Simulation summary

Within PBEsol on r2SCAN+rVV10 geometries, an M-phase (P21/c) HfO₂ (1̄11) film with 5 layers of metal ions and vacuum on both sides (44 Å² surface cell, 3 H₂O added to each of the top and bottom faces) (remark: the same calculation in r2SCAN+rVV10 missed its lab check) is found to have an E_surf (mean of both faces, relative to the crystal and free H2O at 0 K) of -0.20 J/m^2 and a ΔE_ads per H₂O vs. the bare slab (exothermic if negative) of -1.251 eV.
an M-phase (P21/c) ZrO₂ (001) film with 5 layers of metal ions and vacuum on both sides (zero adsorbate coverage) was studied in r2SCAN+rVV10 (remark: not checked against measurements), where its E_surf (mean of both faces) equals 1.81 J/m^2, its E_rel (reference: bulk monoclinic P21/c) equals 608.3 meV per cation and its unsigned vacuum potential jump ΔV_vac between opposite faces equals 0.02 eV.
Within HSE06 on r2SCAN+rVV10 geometries, an M-phase (P21/c) Hf₀.₅Zr₀.₅O₂ (010) film with 2 layers of metal ions and vacuum on both sides (Hf and Zr alternating from plane to plane, clean and uncapped) (remark: not checked against measurements; it may have no barrier to the lower form; only metastable) is found to have an E_surf (mean of both faces) of 2.05 J/m^2, an E_rel (reference: bulk monoclinic P21/c) of 1700.2 meV per cation and an unsigned vacuum potential jump ΔV_vac between opposite faces of 0.24 eV.